Computed values

Task: estimate the r²SCAN result for Fe3Co5 [I4mm].
Answer: plasma energy ħω_p 6.86 eV, square root of the mean-square Fermi velocity 5.36 ×10⁵ m/s, λ × ρ_0 7.99 ×10⁻¹⁶ Ω m², ħω_p,min 6.67 eV, plasma frequency along the direction where it is highest 6.95 eV and electrical resistivity times electron mean free path (ρ·λ) for transport along the best axis 7.57 ×10⁻¹⁶ Ω m²

Q: What does r²SCAN give for tetragonal ThCoBN [P4/nmm]?
A: The plasma energy ħω_p is 4.59 eV, the square root of the mean-square Fermi velocity is 5.33 ×10⁵ m/s, the λ × ρ_0 is 12.8 ×10⁻¹⁶ Ω m², the ħω_p,min is 4.14 eV, the plasma frequency along the direction where it is highest is 5.37 eV and the electrical resistivity times electron mean free path (ρ·λ) for transport along the best axis is 9.46 ×10⁻¹⁶ Ω m².

Task: estimate the r²SCAN result for Ca6Au2Sn7 [C2/m].
Answer: plasma energy ħω_p 3.56 eV, square root of the mean-square Fermi velocity 7.13 ×10⁵ m/s, λ × ρ_0 29.9 ×10⁻¹⁶ Ω m², ħω_p,min 1.05 eV, plasma frequency along the direction where it is highest 4.46 eV and electrical resistivity times electron mean free path (ρ·λ) for transport along the best axis 17.6 ×10⁻¹⁶ Ω m²

Q: What does r²SCAN give for tetragonal YPd₁₄Bi [P4/mmm]?
A: The plasma energy ħω_p is 3.09 eV, the square root of the mean-square Fermi velocity is 2.32 ×10⁵ m/s, the λ × ρ_0 is 13.9 ×10⁻¹⁶ Ω m², the ħω_p,min is 2.78 eV, the plasma frequency along the direction where it is highest is 3.24 eV and the electrical resistivity times electron mean free path (ρ·λ) for transport along the best axis is 13.3 ×10⁻¹⁶ Ω m².

Q: What does r2SCAN+U give for orthorhombic Cr₂SiO₆ [Pnnm]?
A: The plasma energy ħω_p is 0.64 eV, the square root of the mean-square Fermi velocity is 1.68 ×10⁵ m/s, the λ × ρ_0 is 218 ×10⁻¹⁶ Ω m², the ħω_p,min is 0.51 eV, the plasma frequency along the direction where it is highest is 0.81 eV and the electrical resistivity times electron mean free path (ρ·λ) for transport along the best axis is 153 ×10⁻¹⁶ Ω m².

Task: estimate the r²SCAN result for monoclinic In₈Sn₃ [C2/m].
Answer: plasma energy ħω_p 8.33 eV, square root of the mean-square Fermi velocity 12.8 ×10⁵ m/s, λ × ρ_0 9.60 ×10⁻¹⁶ Ω m², ħω_p,min 8.13 eV, plasma frequency along the direction where it is highest 8.50 eV and electrical resistivity times electron mean free path (ρ·λ) for transport along the best axis 9.26 ×10⁻¹⁶ Ω m²

Task: estimate the r²SCAN result for CaIrPtGe2 [I-4m2].
Answer: plasma energy ħω_p 4.06 eV, square root of the mean-square Fermi velocity 5.81 ×10⁵ m/s, λ × ρ_0 18.1 ×10⁻¹⁶ Ω m², ħω_p,min 3.72 eV, plasma frequency along the direction where it is highest 4.66 eV and electrical resistivity times electron mean free path (ρ·λ) for transport along the best axis 15.5 ×10⁻¹⁶ Ω m²

Task: estimate the r²SCAN result for Sr2AgAu3 [Cm].
Answer: plasma energy ħω_p 4.34 eV, square root of the mean-square Fermi velocity 7.91 ×10⁵ m/s, λ × ρ_0 21.5 ×10⁻¹⁶ Ω m², ħω_p,min 3.78 eV, plasma frequency along the direction where it is highest 4.83 eV and electrical resistivity times electron mean free path (ρ·λ) for transport along the best axis 17.2 ×10⁻¹⁶ Ω m²

Task: estimate the r²SCAN result for La2Pd4SbAs3 [P-4m2].
Answer: plasma energy ħω_p 3.58 eV, square root of the mean-square Fermi velocity 4.74 ×10⁵ m/s, λ × ρ_0 20.0 ×10⁻¹⁶ Ω m², ħω_p,min 2.92 eV, plasma frequency along the direction where it is highest 3.87 eV and electrical resistivity times electron mean free path (ρ·λ) for transport along the best axis 16.9 ×10⁻¹⁶ Ω m²

Task: estimate the r²SCAN result for tetragonal Y₂RuPt₃Ga₄ [P-4m2].
Answer: plasma energy ħω_p 4.35 eV, square root of the mean-square Fermi velocity 5.50 ×10⁵ m/s, λ × ρ_0 15.2 ×10⁻¹⁶ Ω m², ħω_p,min 3.44 eV, plasma frequency along the direction where it is highest 4.74 eV and electrical resistivity times electron mean free path (ρ·λ) for transport along the best axis 12.5 ×10⁻¹⁶ Ω m²

Q: What does r²SCAN give for tetragonal Sr₂MnPd₄Ge₃ [P-4m2]?
A: The plasma energy ħω_p is 3.23 eV, the square root of the mean-square Fermi velocity is 4.34 ×10⁵ m/s, the λ × ρ_0 is 21.6 ×10⁻¹⁶ Ω m², the ħω_p,min is 1.79 eV, the plasma frequency along the direction where it is highest is 3.75 eV and the electrical resistivity times electron mean free path (ρ·λ) for transport along the best axis is 16.3 ×10⁻¹⁶ Ω m².

Task: estimate the r²SCAN result for orthorhombic CuZn₃Ga [Cmcm].
Answer: plasma energy ħω_p 7.09 eV, square root of the mean-square Fermi velocity 11.6 ×10⁵ m/s, λ × ρ_0 12.1 ×10⁻¹⁶ Ω m², ħω_p,min 5.82 eV, plasma frequency along the direction where it is highest 7.66 eV and electrical resistivity times electron mean free path (ρ·λ) for transport along the best axis 10.5 ×10⁻¹⁶ Ω m²

Q: What does r²SCAN give for Ti5Nb5Sb6 [Amm2]?
A: The plasma energy ħω_p is 1.71 eV, the square root of the mean-square Fermi velocity is 1.88 ×10⁵ m/s, the λ × ρ_0 is 33.3 ×10⁻¹⁶ Ω m², the ħω_p,min is 1.66 eV, the plasma frequency along the direction where it is highest is 1.78 eV and the electrical resistivity times electron mean free path (ρ·λ) for transport along the best axis is 32.0 ×10⁻¹⁶ Ω m².

Task: estimate the r2SCAN+rVV10 result for cubic La₄N [Pm-3m].
Answer: plasma energy ħω_p 3.17 eV, square root of the mean-square Fermi velocity 3.66 ×10⁵ m/s and λ × ρ_0 19.4 ×10⁻¹⁶ Ω m²

Q: What does r²SCAN give for Sr2Au2Sn [Immm]?
A: The plasma energy ħω_p is 3.65 eV, the square root of the mean-square Fermi velocity is 7.40 ×10⁵ m/s, the λ × ρ_0 is 29.5 ×10⁻¹⁶ Ω m², the ħω_p,min is 1.88 eV, the plasma frequency along the direction where it is highest is 4.50 eV and the electrical resistivity times electron mean free path (ρ·λ) for transport along the best axis is 22.7 ×10⁻¹⁶ Ω m².

Task: estimate the r²SCAN result for tetragonal Ca₂Rh₂Sn [P4/mbm].
Answer: plasma energy ħω_p 3.15 eV, square root of the mean-square Fermi velocity 3.29 ×10⁵ m/s, λ × ρ_0 18.9 ×10⁻¹⁶ Ω m², ħω_p,min 3.00 eV, plasma frequency along the direction where it is highest 3.41 eV and electrical resistivity times electron mean free path (ρ·λ) for transport along the best axis 18.8 ×10⁻¹⁶ Ω m²

Q: What does r²SCAN give for tetragonal HfZrAg₄ [P4/mmm]?
A: The plasma energy ħω_p is 3.12 eV, the square root of the mean-square Fermi velocity is 4.69 ×10⁵ m/s, the λ × ρ_0 is 25.0 ×10⁻¹⁶ Ω m², the ħω_p,min is 2.57 eV, the plasma frequency along the direction where it is highest is 3.36 eV and the electrical resistivity times electron mean free path (ρ·λ) for transport along the best axis is 21.1 ×10⁻¹⁶ Ω m².

Q: What does r2SCAN+rVV10 give for Ba2RhBiN [P4/mmm]?
A: The plasma energy ħω_p is 4.12 eV, the square root of the mean-square Fermi velocity is 6.76 ×10⁵ m/s, the λ × ρ_0 is 20.7 ×10⁻¹⁶ Ω m², the ħω_p,min is 1.82 eV, the plasma frequency along the direction where it is highest is 6.66 eV and the electrical resistivity times electron mean free path (ρ·λ) for transport along the best axis is 8.36 ×10⁻¹⁶ Ω m².

Q: What does r²SCAN give for tetragonal ScZrZn₂ [P4/mmm]?
A: The plasma energy ħω_p is 3.39 eV, the square root of the mean-square Fermi velocity is 3.57 ×10⁵ m/s, the λ × ρ_0 is 17.6 ×10⁻¹⁶ Ω m², the ħω_p,min is 3.04 eV, the plasma frequency along the direction where it is highest is 3.55 eV and the electrical resistivity times electron mean free path (ρ·λ) for transport along the best axis is 16.6 ×10⁻¹⁶ Ω m².

Task: estimate the r²SCAN result for Pd2AgSi4 [R-3m].
Answer: plasma energy ħω_p 5.48 eV, square root of the mean-square Fermi velocity 7.51 ×10⁵ m/s, λ × ρ_0 13.9 ×10⁻¹⁶ Ω m², ħω_p,min 3.63 eV, plasma frequency along the direction where it is highest 6.20 eV and electrical resistivity times electron mean free path (ρ·λ) for transport along the best axis 11.0 ×10⁻¹⁶ Ω m²

Task: estimate the r²SCAN result for orthorhombic Ta₄W₃Mo [Pmmm].
Answer: plasma energy ħω_p 7.19 eV, square root of the mean-square Fermi velocity 6.61 ×10⁵ m/s, λ × ρ_0 7.17 ×10⁻¹⁶ Ω m², ħω_p,min 6.42 eV, plasma frequency along the direction where it is highest 7.88 eV and electrical resistivity times electron mean free path (ρ·λ) for transport along the best axis 5.94 ×10⁻¹⁶ Ω m²

Q: What does r²SCAN give for monoclinic Ti₂Nb₃Cu₂ [C2/m]?
A: The plasma energy ħω_p is 3.69 eV, the square root of the mean-square Fermi velocity is 3.02 ×10⁵ m/s, the λ × ρ_0 is 12.0 ×10⁻¹⁶ Ω m², the ħω_p,min is 3.27 eV, the plasma frequency along the direction where it is highest is 4.11 eV and the electrical resistivity times electron mean free path (ρ·λ) for transport along the best axis is 9.88 ×10⁻¹⁶ Ω m².

Task: estimate the r²SCAN result for cubic TaAl₁₂ [Im-3].
Answer: plasma energy ħω_p 3.57 eV, square root of the mean-square Fermi velocity 3.82 ×10⁵ m/s and λ × ρ_0 16.8 ×10⁻¹⁶ Ω m²

Task: estimate the r²SCAN result for orthorhombic Ba₂Ca₃ [Cmce].
Answer: plasma energy ħω_p 1.27 eV, square root of the mean-square Fermi velocity 2.19 ×10⁵ m/s, λ × ρ_0 72.9 ×10⁻¹⁶ Ω m², ħω_p,min 0.98 eV, plasma frequency along the direction where it is highest 1.43 eV and electrical resistivity times electron mean free path (ρ·λ) for transport along the best axis 59.5 ×10⁻¹⁶ Ω m²